DFT results

## densified amorphous SiO2, one Ne atom, at one cell's bottleneck, in a ring of 7 Si and 7 O atoms, centred 2.06 Å from the nearest atom of the undisturbed glass, closest contact Ne to O 2.30 Å
PBE0-D3(BJ) on r²SCAN+rVV10 geometries results
remark: not checked against measurements; the glass is a bond-switching model
gas permeation barrier, taken as the maximum insertion energy along the easiest path through the glass with respect to the free gas: 1.03 eV
overall diffusion barrier along the optimal minimum-energy path (MEP) through the glass, referenced to the lowest-energy site: 1.06 eV